rev-vdW-DF2 run on splitting of surface-bound AlH(CH3)2 into surface-bound Al(CH3)2 and H on the Al/Sc-terminated (111) face of Al3Sc already carrying 4.3 N(CH3)2 adsorbates per square nanometer, 1.16 nm² surface supercell finished: Al-H distance in the transition state (breaking bond) = 2.02 Å, magnitude of the transition state's imaginary frequency (rigid slab) = 338 cm-1, net Bader charge on the adsorbate in the transition state = -0.26 e, zero-point correction to the forward barrier = -0.06 eV
TASK on r2SCAN geometries run on Zn2SnO4 (P4122) with Mo at 3.1×10²¹ cm⁻³ on 25% of Sn sites, periodically doped with neutral impurities, r2SCAN cell parameters from before doping, excluding SOC (remark: not checked against measurements) finished: calculated mean energy of the lowest majority-spin Mo d level in the gap (above the valence band edge) = 1.92 eV, calculated bottom of the lowest majority-spin Mo d level in the gap (above the valence band edge) = 1.78 eV, calculated top of the lowest majority-spin Mo d level in the gap (above the valence band edge) = 2.04 eV, filling of the lowest majority-spin Mo d level in the gap = 100 %, share on Mo of the lowest majority-spin Mo d level in the gap = 73 %
r2SCAN meta-GGA run on cubic boron monoarsenide, manganese dopant on a boron site, energetically preferred configuration in each charge state (remark: not checked against measurements) finished: lowest principal value of the elastic dipole (positive if it expands the crystal) (charge 0) = 8.2 eV, middle principal value of the elastic dipole (positive if it expands the crystal) (charge 0) = 17.2 eV, highest principal value of the elastic dipole (positive if it expands the crystal) (charge 0) = 17.2 eV
RPBE on r2SCAN geometries run on Ni2Si [Pnma], Ga migration by the interstitial mechanism, axes b < a < c (remark: not checked against measurements; a lower path may be missing) finished: migration barrier (along [010]) = 1.08 eV, migration barrier (in all three dimensions) = 1.27 eV, solution energy at the highest saddle (against bulk Ga) = 4.44 eV, migration barrier as a true interstitial, never resting on a host atom's site = 0.50 eV